the gas-phase dissociative ionization e⁻ + S(OH)(OtBu) → S(OtBu) + OH⁺ + 2 e⁻ was studied in B2GP-PLYP-D3(BJ)//ωB97X-D3(BJ) (remark: not checked against measurements), where its thermodynamic threshold energy at 0 K equals 15.91 eV.
Within harmonic transition-state theory on rev-vdW-DF2, the breakup of Rh(acac)* into adsorbed Rh and adsorbed acac on Rh(100) (acac: acetylacetonate) (remark: this method missed its lab check on barriers; the barrier may be too low, as DFT didn't follow the whole path) is found to have a log10 of the rate constant of the forward reaction in s⁻¹ at 200 °C of 4.2, a log10 of the rate constant of the forward reaction in s⁻¹ at 300 °C of 5.8, a log10 of the rate constant of the forward reaction in s⁻¹ at 400 °C of 6.9 and a common logarithm of the rate constant of the back reaction in s⁻¹ per site, at 300 °C and unit coverages of 6.6.
Interstitial lithium (Li_i) in Al7BN8 in Cm (an ordered alloy) was studied in DFT-r2SCAN (remark: this charge state isn't settled), where its r_min(Li–N), charge state q = -1 equals 1.81 Å.
Within PBEsol on r2SCAN geometries, diffusion of interstitial vanadium in Ti2AlN in P6_3/mmc is found to have a m_V at the TS of 0 μB.
A freestanding (0001) thin film (t = 2.06 nm) of Pd2Al3 in P-3m1 (20 atomic layers, both faces Al-terminated and cut 1.02 Å above the next Pd layer, 300 K, current along [1-100]) was studied in PBEsol + non-self-consistent spin-orbit coupling on rescaled r2SCAN geometries (remark: not checked against measurements), where its ballistic conductance per unit width at E − E_F = -0.2 eV equals 14.9 G₀/nm, its ballistic conductance per unit width at E − E_F = -0.1 eV equals 14.1 G₀/nm, its ballistic conductance per unit width at E − E_F = +0.1 eV equals 13.9 G₀/nm and its ballistic conductance per unit width at E − E_F = +0.2 eV equals 14.0 G₀/nm.
Within DFT-HSE06, O_i in the interfacial region of HfO2 on Si(001) (0.9 Å into the Si from interface 2, the lower (001) face of Si against HfO2, bonded to 2 Si at charge 0, bonded to 2 Si at charge -2) (remark: one site in one model; the defect moves or rebonds away from this site) is found to have an integrated spin density in charge state -2 of 0.00 μB, a shortest interatomic distance from the O atom to a bonded neighbour, Si, charge state -2 of 1.615 Å and an IAO partial charge on O (charge state -2) of -0.92 e.
Within r2SCAN+rVV10 with HSE06 band edges, interstitial iron (Fe_i) in hexagonal cadmium selenide (in the growth that favours it most, with chemical potentials relative to the elements of 0 eV for Fe) (remark: a lower state may be missing; an unsure finite-size correction; not checked against measurements) is found to have an E_form at the VBM (q = +3) of -0.01 eV.
gaseous SnMe2(NMe2) (name: (dimethylamido)dimethyltin) was studied in ωB97M-V//ωB97X-D3(BJ), where its Sn 5p character of the orbital vacated on vertical ionization equals 41 %, its N 2p character of the orbital vacated on vertical ionization equals 19 %, its Sn 5s character of the orbital vacated on vertical ionization equals 15 % and its H 1s character of the orbital vacated on vertical ionization equals 7 %.
the reaction Ir(MeCp)(cod)* + O* → Ir(cyclo[C(CH2)CHCHCHCH])(cod)* + OH* on Ir(111) precovered with 7.4 O per nm² (1.61 nm² cell, cod: 1,5-cyclooctadiene) was studied in rev-vdW-DF2 (remark: this method missed its lab check on clean surfaces' barriers; the barrier may be too high, as the path starts above the reactants' lowest state; it binds differently on the clean surface; the clean surface's cell may differ in width), where its transition-state destabilisation relative to the clean surface, both energies referenced to the gas (positive = less stable) equals 0.64 eV.
Within r2SCAN ΔSCF, a Ga atom (neighbours O at 1.90, 1.95, 1.95 and 2.04 Å; H at 1.70 Å; nearest metal Zn at 2.84 Å; 1.7 Å from the defect) at an O vacancy holding one H (charge +1; as H on metal; the missing O was bonded to 1 In, 1 Ga and 1 Zn; nearest metals Ga at 2.1 Å, Zn at 2.1 Å, In at 2.7 Å, Ga at 2.7 Å and Zn at 3.1 Å) in amorphous In-Ga-Zn oxide (In:Ga:Zn = 1:4:1) (remark: not checked against measurements; a learned potential made the glass; without the cell's charged background, about 0.2 eV higher per unit of positive charge) is found to have a Ga 2p binding energy relative to the average for gallium in the defect-free film of -0.06 eV.
titanium-doped HfO2, antipolar orthorhombic phase (Pbca), dopant concentration 12.5% of cation sites (clamped to the polar phase's (001) plane at -2% biaxial strain, in its own lowest orientation, one quasi-random Hf28Ti4O64 cell) was studied in DFT-r2SCAN (remark: not checked against measurements), where its energy referenced to the polar Pca21 film equals -28.7 meV per formula unit.
Within HSE06 on r2SCAN geometries, an O atom (bonded to 3 Ga at 1.78 to 1.94 Å) in amorphous In-Ga oxide (In:Ga = 1:2) (defect-free, quenched sample 3) (remark: such values missed their lab check; a learned potential made the glass) is found to have a ¹⁷O quadrupolar coupling constant C_Q of 5.20 MHz.
Within binary-encounter-Bethe (BEB) theory on G0W0 levels//ωB97X-D3(BJ), gaseous SiFI3 (name: fluorotriiodosilane) (remark: not checked against measurements) is found to have a total cross section for ionization by electron impact at 10 eV of 0.0297 Å², a total cross section for ionization by electron impact at 12 eV of 1.71 Å², a total cross section for ionization by electron impact at 15 eV of 5.22 Å², a total cross section for ionization by electron impact at 20 eV of 10.0 Å², a total cross section for ionization by electron impact at 30 eV of 15.8 Å² and a total cross section for ionization by electron impact at 50 eV of 19.3 Å².
Within B3LYP-D4/C-PCM, the third intermediate in the aqueous cleavage of the Sc-O bond of Sc(OH)2(H2O)-OSi(OH)3 (a cluster model of a silicate of Sc) by HF2⁻ (3 further explicit waters, etchant at 1 mol/L, a path on which the metal first binds the new group; at this point: with the bond whole and a new group other than water on the metal) is found to have a Sc–O distance to the leaving group of 2.267 Å.
The beryllium–arsenic complex (Be_Ga–As_Ga) in ZB gallium(III) arsenide (charge +1, atom: Be with 4 As at 2.27 to 2.34 Å, part of the defect) was studied in DFT-r2SCAN, where its ground-state partial charge on beryllium from Bader analysis equals 1.54 e.
the dissociation of adsorbed CH3CH2I into C2H5* and I* on Ru(0001) bearing 2.9 trimethylenemethane per nm² (1.02 nm² cell, tmm: trimethylenemethane) was studied in optB88-vdW//rev-vdW-DF2 (remark: the same calculation in rev-vdW-DF2 missed its lab check on clean surfaces' barriers), where its activation energy from the adsorbed reactant equals 1.13 eV, its E_a,rev (from separately adsorbed products) equals 2.29 eV and its apparent activation barrier, referenced to the gas-phase reactant equals 0.66 eV.